| Compound | Symmetry | System | Theory | Remark | Result |
|---|---|---|---|---|---|
| SiHN(CH3)2* decomposition to N(CH3)2* and SiH* over the Si-terminated (210) facet of HfSi (lattice parameters ordered b < c < a) | - | - | optB88-vdW//rev-vdW-DF2 | the same calculation in rev-vdW-DF2 missed its lab check | activation energy from the adsorbed reactant 0.95 eV |
| isolated S⁰–S⁰ atom pair | - | lowest state found, impact parameter b = 0, vs. E_cm | scalar-relativistic PBE0 | not checked against measurements | minimum interatomic separation R_min in a collision at 1 eV 1.478 Å; minimum interatomic separation R_min in a collision at 3 eV 1.433 Å; minimum interatomic separation R_min in a collision at 10 eV 1.325 Å; minimum interatomic separation R_min in a collision at 30 eV 1.163 Å; minimum interatomic separation R_min in a collision at 100 eV 0.918 Å; minimum interatomic separation R_min in a collision at 300 eV 0.651 Å |
| encounter complex for gas-phase conversion of MoOF4 and Al(CH3)3 into MoO(CH3)F3 and Al(CH3)2F by ligand exchange | - | singlet state | PW6B95-D3(BJ)//ωB97X-D3(BJ) | not checked against measurements | relative enthalpy at 298 K (vs. separated reactants) -26.8 kJ/mol |
| amorphous HfO2 surface bearing 6.7 OH groups per nm² | - | reaction [CH3S]* + Hf(NMe2)4 → NMe2* + [CH3S]Hf(NMe2)3 (Hf(NMe2)4 = tetrakis(dimethylamido)hafnium) at a full inhibitor layer of methanethiol (bound by MeSH + OH* → CH3S* + H2O; 3.3 per nm²), surface cell area 1.19 nm², p = 10 Pa | transition-state theory on ωB97M-V//r²SCAN+rVV10 | not checked against measurements; from a constrained structure, not a true saddle; one patch of a glass that a learned potential made; the products lie above the transition state; the separated products may be too high; with estimated vibrations | log10 of the net rate per site in s⁻¹ at 150 °C, ignoring competing reactions -3.7; log10 of the net rate per site in s⁻¹ at 250 °C, ignoring competing reactions -4.4; log10 of the net rate per site in s⁻¹ at 350 °C, ignoring competing reactions -5.0 |
| low-density amorphous InGaZnO4 (5.24 g/cm³) | - | In atom (bonded to 5 O; 3.44 Å from the defect) at interstitial H (charge -1; as H on metal; nearest metals Ga at 1.6 Å, Zn at 1.8 Å, Ga at 3.0 Å, Zn at 3.2 Å and Ga at 3.3 Å) | DFT (r2SCAN) | such values missed their lab check, which had only other elements; a learned potential made the glass; usually not the lowest form at this charge | C_Q(¹¹⁵In) -193 MHz; EFG tensor asymmetry 0.58 |
| diamond cubic Si | Fd-3m | interstitial W, neutral, 1e20 defects/cm³ | PBEsol (partly with r²SCAN force constants) + T-matrix and Boltzmann transport | the same calculation in r2SCAN missed its lab check; from a small supercell, whose images affect the defect strongly | lattice thermal conductivity at 300 K with defect scattering from force-constant changes only (defect mass neglected) 85.1 W/m·K |
| aqueous equilibrium [Ni(SO4)(H2O)5] + SO4²⁻ ⇌ [Ni(SO4)2(H2O)4]²⁻ + H2O | - | ligand, in any protonation state: sulfate | LC-ωPBE-D3(BJ)/SMD//B3LYP-D4 with no outer waters | the same calculation in ωB97M-V/SMD missed its lab check; the method's mean absolute error on like measurements is 8.8 log units | decadic logarithm of the complexation constant at 25 °C 7.2 |
| gas-phase ligand exchange Cu(iPr-amd) + Al(CH3)2Cl → CuCl + Al(iPr-amd)(CH3)2 | - | iPr-amd: N,N'-diisopropylacetamidinate | transition-state theory with Eckart tunneling on r²SCAN-D4//ωB97X-D3(BJ) | not checked against measurements; in ωB97M-V at 300 °C it's limited by collisions, so only an upper bound; overstated, as the saddle lies below the reactants; the pair may be trapped as a complex | log₁₀ of the rate coefficient in cm³ molecule⁻¹ s⁻¹ at 100 °C in the high-pressure limit -9.6; log₁₀ of the rate coefficient in cm³ molecule⁻¹ s⁻¹ at 200 °C in the high-pressure limit -9.5; log₁₀ of the rate coefficient in cm³ molecule⁻¹ s⁻¹ at 300 °C in the high-pressure limit -9.5; log₁₀ of the rate coefficient in cm³ molecule⁻¹ s⁻¹ at 400 °C in the high-pressure limit -9.4 |
| bare W(110) versus amorphous Si3N4 with 4.3 NH2 and 4.3 NH per nm² | - | initial uptake of tricarbonyl(cycloheptatriene)molybdenum with no inhibitor, precursor at 10 Pa | transition-state theory on rev-vdW-DF2//r²SCAN+rVV10 (no better than guessing on published processes) | this method missed its lab check on sticking probabilities; first steps on ideal surfaces, not a film's selectivity; one patch of a glass that a learned potential made; the slab has a lower form; this approach missed its lab check on selectivity; uptake on W(110) may be too high | log10[uptake rate on W(110) / uptake rate on Si3N4] at 150 °C 15.4; log10[uptake rate on W(110) / uptake rate on Si3N4] at 250 °C 13.5; log10[uptake rate on W(110) / uptake rate on Si3N4] at 350 °C 12.2 |
| In-doped wurtzite GaN with In on 8.33% of cation sites | - | film orientation (0001), +1% biaxial strain, single quasi-random Ga44In4N48 supercell, mono-domain | DFT (r2SCAN) | not checked against measurements | elastic constant C11 328 GPa; elastic constant C12 115 GPa; elastic constant C13 91 GPa; elastic constant C33 357 GPa; elastic constant C44 94 GPa |
| H interstitial near the amorphous Al2O3/amorphous InGaZnO4 interface | - | on the a-InGaZnO4 side, 1.7 Å from interface 1, bonds: 1 O at charge +1, 1 Ga and 1 In at charge -1, Fermi level at the valence band maximum of a-InGaZnO4, chemical potential from H2 molecules | HISS | one site in one model; not checked against measurements | defect formation energy in charge state +1 -3.85 eV |
| quartz (SiO2) | P3221 | point defect Ga_i, in the lowest-energy configuration along its migration path | DFT-PBEsol | a rival form or path lies close; not checked against measurements | lowest principal elastic dipole moment at charge +3 and E_F = E_v (positive sign: defect expands the lattice) -3.0 eV; intermediate principal double-force moment of the defect (elastic dipole, positive = expansive), charge +3, Fermi level at the top of the valence band -0.8 eV; largest eigenvalue of the defect force-dipole tensor at charge +3, with the Fermi level at the valence band edge (positive when the defect expands the lattice) -0.3 eV |